{"compound": "ThPt3Ge(001) slab", "space_group": "P4mm", "method": "DFT (r2SCAN)", "adsorption energy of the undissociated CH4 molecule with the r²SCAN meta-GGA [eV]": -0.19, "CH4 dissociated-state energy with the fragments next to each other (r2SCAN meta-GGA) [eV]": 0.29}
{"compound": "ThIrGe2", "space_group": "Immm", "system": "(105) surface", "method": "DFT (r2SCAN)", "adsorption energy of the undissociated CH4 molecule with the r²SCAN meta-GGA [eV]": -0.28}
{"compound": "IrCu7(111) slab", "space_group": "Fm-3m", "method": "DFT (r2SCAN)", "adsorption energy of the undissociated CH4 molecule with the r²SCAN meta-GGA [eV]": -0.12, "CH4 dissociated-state energy with the fragments next to each other (r2SCAN meta-GGA) [eV]": -0.09}
{"compound": "ThRhP", "space_group": "P63/mmc", "system": "(10-12) surface", "method": "DFT (r2SCAN)", "adsorption energy of the undissociated CH4 molecule with the r²SCAN meta-GGA [eV]": -0.25}
{"compound": "PrCo2Ge2(001) slab", "space_group": "I4/mmm", "method": "DFT (r2SCAN)", "adsorption energy of the undissociated CH4 molecule with the r²SCAN meta-GGA [eV]": -0.13}
{"compound": "ThNi2Al3(10-10) slab", "space_group": "P6/mmm", "method": "DFT (r2SCAN)", "adsorption energy of the undissociated CH4 molecule with the r²SCAN meta-GGA [eV]": -0.14, "CH4 dissociated-state energy with the fragments next to each other (r2SCAN meta-GGA) [eV]": -0.43}
{"compound": "Sm2CuAuPb2(10-12) slab", "space_group": "P3m1", "method": "DFT (r2SCAN)", "adsorption energy of the undissociated CH4 molecule with the r²SCAN meta-GGA [eV]": -0.26}
{"compound": "NdNi2Ge2(103) slab", "space_group": "I4/mmm", "method": "DFT (r2SCAN)", "adsorption energy of the undissociated CH4 molecule with the r²SCAN meta-GGA [eV]": -0.19}
{"compound": "Th3RuIr2Sn3(11-21) slab", "space_group": "P-62m", "method": "DFT (r2SCAN)", "adsorption energy of the undissociated CH4 molecule with the r²SCAN meta-GGA [eV]": -0.22}
{"compound": "LaLuAg2Pb2", "space_group": "P3m1", "system": "(10-12) surface", "method": "DFT (r2SCAN)", "adsorption energy of the undissociated CH4 molecule with the r²SCAN meta-GGA [eV]": -0.20}
{"compound": "HfPd2Zn", "space_group": "I4/mmm", "system": "(112) surface", "method": "DFT (r2SCAN)", "adsorption energy of the undissociated CH4 molecule with the r²SCAN meta-GGA [eV]": -0.25}
{"compound": "ThOsGe2(001) slab", "space_group": "Immm", "method": "DFT (r2SCAN)", "adsorption energy of the undissociated CH4 molecule with the r²SCAN meta-GGA [eV]": -0.15}
{"compound": "ScCuSn", "space_group": "F-43m", "system": "(100) surface", "method": "DFT (r2SCAN)", "adsorption energy of the undissociated CH4 molecule with the r²SCAN meta-GGA [eV]": -0.12}
{"compound": "TbNi2As2", "space_group": "Pnma", "system": "(001) surface", "method": "DFT (r2SCAN)", "adsorption energy of the undissociated CH4 molecule with the r²SCAN meta-GGA [eV]": -0.28}
{"compound": "ThCoP(10-12) slab", "space_group": "P63/mmc", "method": "DFT (r2SCAN)", "adsorption energy of the undissociated CH4 molecule with the r²SCAN meta-GGA [eV]": -0.23}
{"compound": "NiPtSi(11-21) slab", "space_group": "P-62m", "method": "DFT (r2SCAN)", "adsorption energy of the undissociated CH4 molecule with the r²SCAN meta-GGA [eV]": -0.12}
{"compound": "ScCuGe(11-21) slab", "space_group": "P-62m", "method": "DFT (r2SCAN)", "adsorption energy of the undissociated CH4 molecule with the r²SCAN meta-GGA [eV]": -0.34}
{"compound": "TmNi2P2(101) slab", "space_group": "Pnma", "method": "DFT (r2SCAN)", "adsorption energy of the undissociated CH4 molecule with the r²SCAN meta-GGA [eV]": -0.30}
{"compound": "NdNi2Sb2", "space_group": "P4/nmm", "system": "(100) surface", "method": "DFT (r2SCAN)", "adsorption energy of the undissociated CH4 molecule with the r²SCAN meta-GGA [eV]": -0.24}
{"compound": "ThIr(001) slab", "space_group": "Cmcm", "method": "DFT (r2SCAN)", "adsorption energy of the undissociated CH4 molecule with the r²SCAN meta-GGA [eV]": -0.17}
{"compound": "PaPt3Ge(001) slab", "space_group": "P4mm", "method": "DFT (r2SCAN)", "adsorption energy of the undissociated CH4 molecule with the r²SCAN meta-GGA [eV]": -0.25, "CH4 dissociated-state energy with the fragments next to each other (r2SCAN meta-GGA) [eV]": 0.16}
{"compound": "LaIrGe2", "space_group": "Immm", "system": "(103) surface", "method": "DFT (r2SCAN)", "adsorption energy of the undissociated CH4 molecule with the r²SCAN meta-GGA [eV]": -0.21}
{"compound": "TmCuGe(10-12) slab", "space_group": "P63mc", "method": "DFT (r2SCAN)", "adsorption energy of the undissociated CH4 molecule with the r²SCAN meta-GGA [eV]": -0.24}
{"compound": "LaHfN2(10-14) slab", "space_group": "R-3m", "method": "DFT (r2SCAN)", "adsorption energy of the undissociated CH4 molecule with the r²SCAN meta-GGA [eV]": -0.16, "CH4 dissociated-state energy with the fragments next to each other (r2SCAN meta-GGA) [eV]": 0.07}
{"compound": "La3Ni2Cu2Zn4(011) slab", "space_group": "Immm", "method": "DFT (r2SCAN)", "adsorption energy of the undissociated CH4 molecule with the r²SCAN meta-GGA [eV]": -0.19}
{"compound": "Ni2IrZn2(100) slab", "space_group": "C2/m", "method": "DFT (r2SCAN)", "adsorption energy of the undissociated CH4 molecule with the r²SCAN meta-GGA [eV]": -0.06}
{"compound": "Y2Ni2PbBi", "space_group": "P-4m2", "system": "(001) surface", "method": "DFT (r2SCAN)", "adsorption energy of the undissociated CH4 molecule with the r²SCAN meta-GGA [eV]": -0.17}
{"compound": "Th3Pd4Cu4(011) slab", "space_group": "Immm", "method": "DFT (r2SCAN)", "adsorption energy of the undissociated CH4 molecule with the r²SCAN meta-GGA [eV]": -0.21}
{"compound": "Zr3Cu4Si4", "space_group": "Immm", "system": "(121) surface", "method": "DFT (r2SCAN)", "adsorption energy of the undissociated CH4 molecule with the r²SCAN meta-GGA [eV]": -0.27}
{"compound": "YRhP(110) slab", "space_group": "P213", "method": "DFT (r2SCAN)", "adsorption energy of the undissociated CH4 molecule with the r²SCAN meta-GGA [eV]": -0.29, "CH4 dissociated-state energy with the fragments next to each other (r2SCAN meta-GGA) [eV]": -0.12}
{"compound": "GdPdP(0001) slab", "space_group": "P63/mmc", "method": "DFT (r2SCAN)", "adsorption energy of the undissociated CH4 molecule with the r²SCAN meta-GGA [eV]": -0.23}